W on C's site in C (space group Fd-3m) (charge +1, spin 1/2, about D2d symmetry) was studied in DFT-HSE06, where its integrated spin density summed over all C sites equals 0.30 electrons and its integrated spin density summed over all W sites equals 0.70 electrons. C on Si's site next to O on C's site in 4H-SiC (space group P63mc) (4H polytype, charge +1, spin 1/2, on the hexagonal site of C and the quasi-cubic site of Si, about Cs symmetry) was studied in r2SCAN on HSE06 geometries, where its integrated spin density summed over all C sites equals 0.73 electrons, its integrated spin density summed over all O sites equals 0.02 electrons and its integrated spin density summed over all Si sites equals 0.26 electrons. Within PBEsol on HSE06 geometries, the (C(O)–Cu(i)) defect complex in quartz (SiO2) (space group P3221) (charge state +2, total spin 1/2, approximate point group C1) (remark: may be spin-contaminated) is found to have an integrated spin density summed over all C sites of 0.86 electrons, an integrated spin density summed over all Cu sites of -0.01 electrons, an integrated spin density summed over all O sites of 0.12 electrons and an integrated spin density summed over all Si sites of 0.04 electrons. C on O's site next to Zr on Hf's site in HfO2 (space group Pca21) (charge -1, spin 1/2, on the O site with 4 Hf at a mean 2.18 Å, about C1 symmetry) was studied in PBEsol on HSE06 geometries (remark: this charge is never the stable one; the electron may be partly the host's own), where its integrated spin density summed over all C sites equals 0.61 electrons, its integrated spin density summed over all Hf sites equals 0.07 electrons, its integrated spin density summed over all O sites equals 0.25 electrons and its integrated spin density summed over all Zr sites equals 0.07 electrons.